First-principles data

Na2AgSnCl6 (R3) by r2SCAN+rVV10 => silver 4d density of states at the Fermi energy per eV per silver atom 0.16, tin 5s density of states at the Fermi energy per eV per tin atom 1.04, tin 5p density of states at the Fermi energy per eV per tin atom 0.015, chlorine 3p density of states at the Fermi energy per eV per chlorine atom 0.26
Y4Pt3Ag (Pm) by r²SCAN => yttrium 4d density of states at the Fermi energy per eV per yttrium atom 0.78, platinum 5d density of states at the Fermi energy per eV per platinum atom 0.12, silver 4d density of states at the Fermi energy per eV per silver atom 0.038
rhombohedral KMg3(CO3)4 (No. 155) by r²SCAN => carbon 2p density of states at the Fermi energy per eV per carbon atom 0.003, oxygen 2p density of states at the Fermi energy per eV per oxygen atom 0.57
orthorhombic Cr5RuRh6 (No. 71) by r²SCAN => chromium 3d density of states at the Fermi energy per eV per chromium atom 0.85, ruthenium 4d density of states at the Fermi energy per eV per ruthenium atom 0.73, rhodium 4d density of states at the Fermi energy per eV per rhodium atom 0.67
tetragonal TbIr2Ge2 (No. 129) by r²SCAN => terbium 5d density of states at the Fermi energy per eV per terbium atom 0.62, iridium 5d density of states at the Fermi energy per eV per iridium atom 0.40, germanium 4s density of states at the Fermi energy per eV per germanium atom 0.034, germanium 4p density of states at the Fermi energy per eV per germanium atom 0.31
orthorhombic Eu3Mn2AmO8 (No. 38) by r2SCAN+U => europium 5d density of states at the Fermi energy per eV per europium atom 0.042, europium 4f density of states at the Fermi energy per eV per europium atom 3.08, manganese 3d density of states at the Fermi energy per eV per manganese atom 0.16, americium 6d density of states at the Fermi energy per eV per americium atom 0.045, americium 5f density of states at the Fermi energy per eV per americium atom 1.02, oxygen 2p density of states at the Fermi energy per eV per oxygen atom 0.076
orthorhombic Pt3Zn (No. 65) by r²SCAN => platinum 5d density of states at the Fermi energy per eV per platinum atom 0.82, zinc 3d density of states at the Fermi energy per eV per zinc atom 0.006
rhombohedral Cu4GaP10 (No. 160) by r²SCAN => copper 3d density of states at the Fermi energy per eV per copper atom 0.28, gallium 4s density of states at the Fermi energy per eV per gallium atom 0.011, gallium 4p density of states at the Fermi energy per eV per gallium atom 0.045, phosphorus 3p density of states at the Fermi energy per eV per phosphorus atom 0.27
CePdTl (P-62m) by r²SCAN => cerium 5d density of states at the Fermi energy per eV per cerium atom 0.74, cerium 4f density of states at the Fermi energy per eV per cerium atom 0.84, palladium 4d density of states at the Fermi energy per eV per palladium atom 0.14, thallium 6s density of states at the Fermi energy per eV per thallium atom 0.034, thallium 6p density of states at the Fermi energy per eV per thallium atom 0.65
hexagonal ZrAgAu (No. 187) by r²SCAN => zirconium 4d density of states at the Fermi energy per eV per zirconium atom 1.22, silver 4d density of states at the Fermi energy per eV per silver atom 0.051, gold 5d density of states at the Fermi energy per eV per gold atom 0.094
tetragonal Ti2TaBi (No. 123) by r²SCAN => titanium 3d density of states at the Fermi energy per eV per titanium atom 1.03, tantalum 5d density of states at the Fermi energy per eV per tantalum atom 0.50, bismuth 6s density of states at the Fermi energy per eV per bismuth atom 0.035, bismuth 6p density of states at the Fermi energy per eV per bismuth atom 0.11
monoclinic Hf8C2O (No. 12) by r²SCAN => hafnium 5d density of states at the Fermi energy per eV per hafnium atom 0.43, carbon 2p density of states at the Fermi energy per eV per carbon atom 0.079, oxygen 2p density of states at the Fermi energy per eV per oxygen atom 0.029
monoclinic Sn4AsTe2Se (No. 10) by r2SCAN+rVV10 => tin 5s density of states at the Fermi energy per eV per tin atom 0.15, tin 5p density of states at the Fermi energy per eV per tin atom 0.16, arsenic 4s density of states at the Fermi energy per eV per arsenic atom 0.023, arsenic 4p density of states at the Fermi energy per eV per arsenic atom 0.47, tellurium 5s density of states at the Fermi energy per eV per tellurium atom 0.016, tellurium 5p density of states at the Fermi energy per eV per tellurium atom 0.31
tetragonal Ba2IrN2 (No. 139) by r²SCAN => barium 5d density of states at the Fermi energy per eV per barium atom 0.52, iridium 5d density of states at the Fermi energy per eV per iridium atom 0.97, nitrogen 2p density of states at the Fermi energy per eV per nitrogen atom 0.40
MgNi3B2 (P6422) by r²SCAN => nickel 3d density of states at the Fermi energy per eV per nickel atom 0.29, boron 2p density of states at the Fermi energy per eV per boron atom 0.12
triclinic CaSb3 (No. 2) by r2SCAN+rVV10 => calcium 3d density of states at the Fermi energy per eV per calcium atom 0.024, antimony 5s density of states at the Fermi energy per eV per antimony atom 0.002, antimony 5p density of states at the Fermi energy per eV per antimony atom 0.048